NbMoCo2Si2 (Pmn21) | MACE-MPA-0 (machine-learned potential) | G_VRH: 116.1 GPa | polycrystalline Young's modulus (Hill): 300.7 GPa | Poisson's ratio (Voigt–Reuss–Hill average): 0.295 | vL (polycrystal): 7.168 km s⁻¹ | speed of sound (shear waves, polycrystal): 3.864 km s⁻¹ | θD from the mean sound velocity: 547.3 K
RbKPtI₆ (F4̄3m) | DFT (PBE) (remark: doubtful: it includes the strain energy of another functional's geometry) | E_f: -0.88 eV per atom
V2CrTa3C6 (C2/m), +2.4% biaxial strain in the (100) plane | DFT (PBEsol) | volume: 10.2 Å^3/atom
Ga2TeSe, sheet, +1% uniaxial strain in its plane, at right angles to a shortest lattice vector | DFT (PBEsol) (remark: without LO-TO splitting) | highest phonon wavenumber at q = 0 (without LO–TO splitting): 295 cm^-1